Calculated properties

hexagonal CsCdBi (P6_3/mmc, #194) by r²SCAN+rVV10 => net spin moment 0.0 Bohr magnetons per atom
cubic LaRhH3 (Pm-3m, #221) by DFT-r2SCAN => atomic volume 11 Å³ per atom
rhombohedral KTlTe2 (R-3m, #166) by DFT-HSE06 => computed minimum vertical gap between the valence and conduction bands 0.49 eV
hexagonal BaAl(BO3)F2 (P-62c, #190) by DFT-r2SCAN (remark: without LO-TO splitting) => highest optical phonon frequency at Γ 1289 cm-1
hexagonal BaAl2 (P6/mmm, #191) by DFT-r2SCAN => atomic volume 32 Å³ per atom
hexagonal ZrBe2 (P6/mmm, #191) by r²SCAN+rVV10 => flat-surface solar absorptance 42 %, localized surface plasmon resonance quality factor −ε1/ε2 at 633 nm 0.56, power reflection coefficient at 633 nm 59 %
cubic TlSbSeS (F-43m, #216) by DFT-PBE => mass density 6.56 g/cm³, formation energy ΔEcp relative to the most competing phases 29 meV per atom, cohesive energy (E_coh) 2.91 eV/atom
tetragonal Na4AlGe (P4/nmm, #129) by DFT-PBEsol => ΔHf -0.1 eV/atom
Sr2Rh3As (R-3m) by DFT-r2SCAN => net spin moment 0.0 Bohr magnetons per atom
cubic NaCaAs (F-43m, #216) by r²SCAN, from the elastic constants => compressional wave speed in the polycrystal 4.97 km/s, vt (polycrystal) 2.94 km/s, Debye temperature (TD) derived from the elastic tensor 320 K
monoclinic BiSb(AsO4)2 (Pm, #6) by DFT-HSE06 => computed Eg 4.6 eV
cubic Sc3Sb (Pm-3m, #221) by DFT-PBEsol => net spin moment 0.4 Bohr magnetons per atom
rhombohedral KGeAs (R3m, #160) by HSE06+D3 => ΔHf -0.4 eV/atom
orthorhombic In2Se3 (Imm2, #44) by DFT-HSE06 => computed Eg 1.1 eV; vs observed: In2Se3 (phase not stated): band gap = 1.3 eV (indirect, bulk)
trigonal BaHg2I2 (P-3m1, #164) by r²SCAN+rVV10 => mass density 5.80 g/cm³, formation energy ΔEcp relative to the most competing phases 186 meV per atom, cohesive energy (E_coh) 2.39 eV/atom
Ti2GeC MAX phase (P6_3/mmc, #194) by DFT-PBEsol => lowest principal resistivity ρ_min at 300 K (phonon scattering only) 15.00 uOhm cm, resistivity anisotropy ρ_max/ρ_min 1.28, electron-phonon resistivity at 77 K in the Ziman approximation 1.87 uOhm cm, phonon-limited (1/ρ)(dρ/dT) at T = 300 K 0.41 % per K, Drude relaxation time at 300 K 14.3 fs, DFT-PBEsol intraband plasma frequency 4.60 eV